Calculated properties

## α-cristobalite SiO2(101) with 4.9 OCH3 per nm², recoil ejection of CH3 from the surface, COM kick to CH₃ along the outward normal, E_recoil = 6.186 eV, 1 C-O bond to slab, group's C at depth 1.02 Å from topmost atom, A_cell = 1.63 nm², T = 0 K, one run
r²SCAN molecular dynamics results
out-of-plane translational kinetic energy of the CH₃ group at time 6.09 fs: 4.82 eV
out-of-plane translational kinetic energy of the CH₃ group at time 13.88 fs: 2.71 eV
out-of-plane translational kinetic energy of the CH₃ group at time 23.36 fs: 1.27 eV
out-of-plane translational kinetic energy of the CH₃ group at time 38.75 fs: 0.48 eV
out-of-plane translational kinetic energy of the CH₃ group at time 65.75 fs: 0.15 eV
out-of-plane translational kinetic energy of the CH₃ group at time 109.25 fs: 0.08 eV